DFT results

With DFT-r2SCAN, we obtain for TlPbLuF6 in F-43m, No. 216 a mean atomic volume of 21.0 Å³/atom. With r2SCAN+rVV10, we obtain for CsCu3S2 in P-3m1, No. 164 a ΔE_f of -0.59 eV/atom. With r2SCAN, of the electrons alone, at long wavelengths, we obtain for KNaSe in P4/nmm, No. 129 a refractive index anisotropy (Δn) of 0.002 and a refractive index n of 1.881. With DFT-r2SCAN, we obtain for NaAl(SO4)2 in C2/m a total (electronic + ionic) dielectric constant of 6.9. With r2SCAN+rVV10, we obtain for Li13(PNO3)(PO4)3 in Pm, No. 6 a crystallographic density D_x of 2.48 g/cc, an energy relative to competing phases of 30 meV per atom and a cohesive energy per atom of 4.95 eV/atom. With DFT-r2SCAN, we obtain for ordered SrHf0.5Zr0.5O3 in P2_1/m, No. 11 a total (electronic + ionic) dielectric constant of 32.2. Calculations on Ba(OH)F in Imm2, No. 44 with r2SCAN+rVV10 yield a total (electronic + ionic) dielectric constant of 10.8. Calculations on Ce2N2Te in I4/mmm, No. 139 (temperature: 300) with DFT-r2SCAN yield a r2SCAN BTE 4ph share of heat-carrying phonon scattering at T = 300 K of 13 % and a mean free path above which phonons carry half of the heat at 300 K (Boltzmann transport, r²SCAN) of 17.0 nm.